We ran SCC-DFTB (tight binding) on the (001) surface of Ag in Fm-3m (10.1 Å film) and found that its surface energy γ is 1.20 J/m^2. In experiments on Ag (Fm-3m), the mean surface energy is 1.12 J/m² (polycrystal).
When the (110) surface plane of ZrTiO4 in #12 (11.0 Å slab) is calculated with PET-OMAD-S (machine-learned potential), the surface energy γ is 0.77 J/m^2.
We ran DFT (r2SCAN) on the (100) surface plane of CaPd2As2 in #139 (4.3 Å slab) (remark: doubtful: it includes the strain energy of another functional's geometry) and found that its surface energy γ is 0.79 J/m^2.
We ran PET-OMat-S (machine-learned potential) on the (11-20) surface of GaAl2P3 in P3m1 (3.9 Å film) and found that its surface energy γ is 0.67 J/m^2.
We ran AM05 on the (010) surface plane of TiVSi4 in #38 (3.5 Å slab) (remark: doubtful: it includes the strain energy of another functional's geometry) and found that its surface energy γ is 2.39 J/m^2.
We ran PET-OMat-S (machine-learned potential) on the (100) surface of RuGeS in Pmn21 (4.5 Å film) and found that its surface energy γ is 1.29 J/m^2.
When the (100) surface plane of tetragonal KHF2 (5.5 Å slab) is calculated with DFT (PBE) (remark: doubtful: it includes the strain energy of another functional's geometry), the surface energy γ is 0.26 J/m^2.
When the (100) surface plane of Pt4GeSi in #12 (10.0 Å slab) is calculated with PET-OMAD-S (machine-learned potential), the surface energy γ is 1.38 J/m^2.
When the (001) surface plane of Ag2Cd in #71 (18.0 Å slab) is calculated with optB88-vdW (remark: doubtful: it includes the strain energy of another functional's geometry), the surface energy γ is 1.05 J/m^2.
When the (010) surface plane of TaNbP2 in #7 (9.4 Å slab) is calculated with r2SCAN+SOC (remark: doubtful: it includes the strain energy of another functional's geometry), the surface energy γ is 2.32 J/m^2.
We ran PET-OMat-S+D3(BJ) (machine-learned potential) on the (010) surface of orthorhombic ZnSb in Pbca (7.8 Å film) and found that its surface energy γ is 0.55 J/m^2.
When the (110) surface plane of TiTaSi4 in #22 (6.2 Å slab) is calculated with DFT (r2SCAN) (remark: doubtful: it includes the strain energy of another functional's geometry), the surface energy γ is 2.60 J/m^2.
We ran DFT (PBE) on the (100) surface plane of YCuAs2 in #129 (5.8 Å slab) (remark: doubtful: it includes the strain energy of another functional's geometry) and found that its surface energy γ is 1.25 J/m^2.
When the (11-20) surface plane of InBP2 in #156 (5.4 Å slab) is calculated with DFT (LDA) (remark: doubtful: it includes the strain energy of another functional's geometry), the surface energy γ is 0.47 J/m^2.
When the (110) surface plane of fcc Pd (6.8 Å slab) is calculated with PET-MAD-S 1.6 (machine-learned potential), the surface energy γ is 1.85 J/m^2. In experiments on Pd (fcc, Fm-3m), the mean surface energy is 2.1 J/m².
We ran PET-OMAD-S (machine-learned potential) on the (10-10) surface plane of Sc2Al in #194 (8.4 Å slab) and found that its surface energy γ is 1.52 J/m^2.